Calculated properties

compound, system, theory, remark, harmonic vibrational frequency of the band's lowest mode [cm⁻¹], highest harmonic normal-mode frequency within the band [cm⁻¹], harmonic frequency ω seen with the IR field perpendicular to the surface plane [cm⁻¹], harmonic vibrational frequency (E ∥ surface) [cm⁻¹]
a-SiO2 (4.1 OH/nm²), "band of the O-H stretch of OH bonded to Si (2 modes per cell), computational cell 1.5 nm² in area", r2SCAN+rVV10, "such values missed their lab check in r2SCAN+rVV10; one small patch, and a learned potential made the glass", 3837, 3860, 3858, 3840